Simulation summary

Experiment gives NbB2 (P6/mmm) a Young's modulus of 637 GPa (298 K). When AlB2-type NbB2 (space group P6/mmm) is calculated with r2SCAN+rVV10, the density of states within about 0.2 eV of the Fermi level is 0.323 states/eV per atom, the mean Fermi velocity is 8.495 10⁵ m/s, the shear modulus (Hill average) is 204.0 GPa, the Young's modulus (Hill average) is 498.6 GPa, the elastic constant C11 is 603.7 GPa and the elastic constant C12 is 132.0 GPa. When Hf3ZrC4 (space group P4/mmm) is calculated with DFT (PBE), the density of states within about 0.2 eV of the Fermi level is 0.142 states/eV per atom. When Cu3Ti-type Cu3Sn (-1.2% (001) biaxial strain) is calculated with DFT (PBE), the density of states within about 0.2 eV of the Fermi level is 0.264 states/eV per atom. When MnSe (space group I-4m2) is calculated with HSE06 hybrid DFT, the net magnetic moment is 0.0 μB per atom.